Calculated properties

When ThAu2Al2 (P4/nmm) (under biaxial strain of +1.5% in the (110) plane) is calculated with DFT (r2SCAN) (remark: without LO-TO splitting), the ω_max(Γ) is 326 1/cm. When GaAlSb2 (P-4m2) (+2% uniaxial strain along [110]) is calculated with PET-OMat-S (machine-learned potential) (remark: without LO-TO splitting), the ω_max(Γ) is 313 1/cm. We ran DFT-PBEsol on TaNbP2 (P-6) (remark: without LO-TO splitting) and found that its ω_max(Γ) is 415 1/cm. We ran PET-OMat-S (machine-learned potential) on GaIn4N5 (R3m) (remark: without LO-TO splitting) and found that its ω_max(Γ) is 616 1/cm. When rocksalt NbC (Fm-3m) is calculated with DFT (LDA) (remark: without LO-TO splitting), the ω_max(Γ) is 549 1/cm. As measured, NbC (Fm-3m) has a zone-centre TO phonon of 17 THz (zone-centre optical mode, TO and LO not distinguished). We ran DFT-PBEsol on TaNbW2 (F-43m) (remark: without LO-TO splitting) and found that its ω_max(Γ) is 237 1/cm. When TaNbO5 (Pm) (+2.4% biaxial strain in the (001) plane) is calculated with DFT (r2SCAN) (remark: without LO-TO splitting), the ω_max(Γ) is 830 1/cm. We ran DFT (r2SCAN) on Na2PtO2 (Immm) (+1.5% [001] uniaxial strain) (remark: without LO-TO splitting) and found that its ω_max(Γ) is 552 1/cm.